DFT results

Crystal  Symmetry  Functional  Remark  Formation energy per atom [eV atom⁻¹]
ordered ZrTe0.5Se0.5  Imma  DFT (r2SCAN)  -  -1.19
Zr2N2S  I4/mmm  DFT (r2SCAN)  doubtful  -1.78
SrZnCuGe2  I-4m2  DFT-PBEsol  -  -0.42
Pt2IrCu3  P4/mmm  vdW-DF2  doubtful: it includes the strain energy of another functional's geometry  0.13